DFT results

pristine Cu(111) compared to a-HfO2 with a surface OH density of 6.7 per nm², initial uptake of MoO2Cl2 after the inhibitor (dimethylamino)trimethylsilane (100 Pa; a full layer wherever it stays), precursor at 10 Pa; transition-state theory on optB88-vdW//r2SCAN+rVV10 (no better than guessing on published processes) (remark: r2SCAN+rVV10 missed its lab check on sticking probabilities; first steps on ideal surfaces, not a film's selectivity; one patch of a glass that a learned potential made; the limits are for a further step that takes 1 s or no time; this approach missed its lab check on selectivity); lower limit of log10 of the uptake rate on Cu(111) over that on HfO2 (250 °C) -3.4; upper limit of log10 of the uptake rate on Cu(111) over that on HfO2 (250 °C) 2.3